Formula & Case & Functional & Remark & Result \\
\hline
low-density non-crystalline InGaZnO$_{4}$ (mass density 4.75 g/cm³) & O atom (bonded to 2 In and 1 Ga; 3.94 Å from the defect) at interstitial H (charge +1; as a hydroxyl; nearest metals In at 2.6 Å, In at 2.6 Å, Ga at 2.8 Å, Zn at 3.4 Å and In at 3.5 Å) & DFT (r2SCAN) & such values missed their lab check; a learned potential made the glass & C_Q (e²qQ/h) of ¹⁷O 5.03 MHz; quadrupole asymmetry parameter η 0.37 \\
amorphous indium gallium zinc oxide with an atomic ratio of In:Ga:Zn = 3:1:1 & O atom (bonded to 1 In, 1 Ga and 1 Zn; 3.25 Å from the defect) at interstitial H (charge +1; as a hydroxyl; nearest metals Zn at 2.4 Å, Zn at 2.4 Å, In at 2.6 Å, Zn at 2.8 Å and Zn at 2.9 Å) & LAK on r2SCAN geometries & such values missed their lab check; a learned potential made the glass & C_Q (e²qQ/h) of ¹⁷O 4.04 MHz \\
amorphous GaZnO_x (Ga/Zn = 5/1) & O atom (of a hydroxyl; neighbours Zn at 1.95 Å (which has 5 O), Ga at 1.96 Å (5 O); H at 0.969 Å; 0.97 Å from the defect) at interstitial H (charge -1; as a hydroxyl; nearest metals Zn at 2.4 Å, Ga at 2.4 Å, Ga at 2.9 Å, Ga at 3.1 Å and Ga at 3.6 Å) & DFT (r2SCAN) & such values missed their lab check; a learned potential made the glass; metals trap two of the electrons, and in HSE06 such forms are almost never as stable as charge +1; includes a lasting rearrangement of the glass & C_Q (e²qQ/h) of ¹⁷O 7.92 MHz; quadrupole asymmetry parameter η 0.75 \\
amorphous indium gallium zinc oxide with an atomic ratio of In:Ga:Zn = 1:2:1 & O atom (bonded to 2 In, 1 Ga and 1 Zn; 4.00 Å from the defect) at an O vacancy holding one H (charge +1; as H on metal; the missing O was bonded to 2 In and 1 Ga; nearest metals In at 2.0 Å, In at 2.1 Å, Ga at 3.0 Å, In at 3.3 Å and Zn at 3.3 Å) & DFT (r2SCAN) & such values missed their lab check; a learned potential made the glass & C_Q (e²qQ/h) of ¹⁷O -3.28 MHz; quadrupole asymmetry parameter η 0.68 \\
amorphous indium gallium zinc oxide with an atomic ratio of In:Ga:Zn = 2:1:1 & O atom (bonded to 2 In, 1 Ga and 1 Zn; 3.66 Å from the defect) at an O vacancy holding two H (charge +2; as one H on metal and a hydroxyl; the missing O was bonded to 3 In and 1 Zn; nearest metals Zn at 1.8 Å, In at 2.1 Å, In at 2.4 Å, In at 2.4 Å and Ga at 3.8 Å) & LAK on r2SCAN geometries & such values missed their lab check; a learned potential made the glass & C_Q (e²qQ/h) of ¹⁷O 1.07 MHz \\
amorphous GaZnO_x (Ga/Zn = 1/2) & O atom (bonded to 1 Ga and 3 Zn; 3.55 Å from the defect) at interstitial H (charge +1; as a hydroxyl; nearest metals Ga at 2.4 Å, Zn at 2.5 Å, Zn at 2.6 Å, Ga at 2.8 Å and Zn at 3.1 Å) & DFT (r2SCAN) & such values missed their lab check; a learned potential made the glass & C_Q (e²qQ/h) of ¹⁷O -2.60 MHz; quadrupole asymmetry parameter η 0.81 \\
amorphous In-Ga oxide (In:Ga = 1:5) & O atom (bonded to 1 In and 2 Ga; 3.26 Å from the defect) at an O vacancy (charge 0; the missing O was bonded to 1 In and 2 Ga; nearest metals In at 1.5 Å, Ga at 1.8 Å, Ga at 2.5 Å, Ga at 3.4 Å and Ga at 3.7 Å) & DFT (r2SCAN) & such values missed their lab check; a learned potential made the glass & C_Q (e²qQ/h) of ¹⁷O 5.28 MHz; quadrupole asymmetry parameter η 0.28 \\
amorphous indium gallium zinc oxide with an atomic ratio of In:Ga:Zn = 1:1:4 & O atom (bonded to 2 In and 1 Zn; to 2 In and 2 Zn without the defect; 3.54 Å from the defect) at interstitial H (charge -1; as a hydroxyl; nearest metals Ga at 2.5 Å, Zn at 2.7 Å, In at 2.8 Å, Ga at 3.4 Å and Zn at 3.6 Å) & LAK on r2SCAN geometries & such values missed their lab check; a learned potential made the glass; metals trap two of the electrons, and in HSE06 such forms are almost never as stable as charge +1; includes a lasting rearrangement of the glass; the sign means little, as η is near 1 & C_Q (e²qQ/h) of ¹⁷O 3.54 MHz \\
amorphous indium gallium zinc oxide with an atomic ratio of In:Ga:Zn = 1:1:2 & O atom (bonded to 1 In and 2 Zn; 2.15 Å from the defect) at an O vacancy (charge +2; the missing O was bonded to 2 In and 2 Zn; nearest metals In at 2.0 Å, Zn at 2.4 Å, In at 2.5 Å, Zn at 3.2 Å and Zn at 3.3 Å) & LAK on r2SCAN geometries & such values missed their lab check; a learned potential made the glass; includes a lasting rearrangement of the glass & C_Q (e²qQ/h) of ¹⁷O -3.19 MHz \\
amorphous indium gallium zinc oxide with an atomic ratio of In:Ga:Zn = 1:3:6 & O atom (bonded to 2 Ga and 1 Zn; to 2 Ga and 2 Zn without the defect; 3.36 Å from the defect) at an O vacancy (charge +2; the missing O was bonded to 1 In and 3 Zn; nearest metals Zn at 2.2 Å, In at 2.4 Å, Zn at 2.8 Å, Ga at 3.0 Å and Zn at 3.0 Å) & HSE06 on r2SCAN geometries & such values missed their lab check; a learned potential made the glass & C_Q (e²qQ/h) of ¹⁷O 4.91 MHz \\
amorphous InGaO_x (In/Ga = 1/1) & O atom (bonded to 1 In and 2 Ga; 3.75 Å from the defect) at interstitial H (charge -1; as H on metal; nearest metals In at 1.9 Å, In at 2.0 Å, Ga at 2.6 Å, In at 2.9 Å and Ga at 3.4 Å) & LAK on r2SCAN geometries & such values missed their lab check; a learned potential made the glass; usually not the lowest form at this charge; includes a lasting rearrangement of the glass & C_Q (e²qQ/h) of ¹⁷O 5.57 MHz \\
amorphous In-Ga-Zn oxide (In:Ga:Zn = 1:3:2) & O atom (bonded to 2 Ga and 1 Zn; 3.05 Å from the defect) at interstitial H (charge -1; as H on metal; nearest metals In at 1.8 Å, Ga at 2.7 Å, Ga at 2.7 Å, Zn at 2.8 Å and Zn at 2.9 Å) & HSE06 on r2SCAN geometries & such values missed their lab check; a learned potential made the glass; usually not the lowest form at this charge & C_Q (e²qQ/h) of ¹⁷O 4.48 MHz \\
amorphous-phase Ga$_{2}$O$_{3}$ & O atom (bonded to 3 Ga; 3.78 Å from the defect) at an O vacancy (charge +2; the missing O was bonded to 3 Ga; nearest metals Ga at 2.6 Å, Ga at 2.8 Å, Ga at 2.8 Å, Ga at 3.0 Å and Ga at 3.2 Å) & LAK on r2SCAN geometries & such values missed their lab check; a learned potential made the glass & C_Q (e²qQ/h) of ¹⁷O 4.67 MHz \\
amorphous indium gallium zinc oxide with an atomic ratio of In:Ga:Zn = 2:1:2 & O atom (bonded to 1 In, 1 Ga and 1 Zn; 3.30 Å from the defect) at an O vacancy holding two H (charge +2; as one H on metal and a hydroxyl; the missing O was bonded to 1 In, 1 Ga and 2 Zn; nearest metals Zn at 1.8 Å, Zn at 2.0 Å, Ga at 2.2 Å, In at 2.9 Å and Zn at 3.3 Å) & DFT (r2SCAN) & such values missed their lab check; a learned potential made the glass & C_Q (e²qQ/h) of ¹⁷O 4.18 MHz; quadrupole asymmetry parameter η 0.68 \\
amorphous InZnO_x (In/Zn = 1/3) & O atom (bonded to 2 In and 2 Zn at 1.92 to 2.18 Å) (the higher in coupling of 2 such), quenched structure 1, no defects & HSE06 on r2SCAN geometries & such values missed their lab check; a learned potential made the glass & C_Q (e²qQ/h) of ¹⁷O 1.74 MHz \\
amorphous InZnO_x (In/Zn = 5/1) & O atom (bonded to 4 In; 3.72 Å from the defect) at an O vacancy (charge 0; the missing O was bonded to 3 In; nearest metals In at 1.9 Å, In at 2.5 Å, In at 2.5 Å, In at 3.1 Å and In at 3.3 Å) & LAK on r2SCAN geometries & such values missed their lab check; a learned potential made the glass; it may ionize in a larger cell & C_Q (e²qQ/h) of ¹⁷O 2.14 MHz \\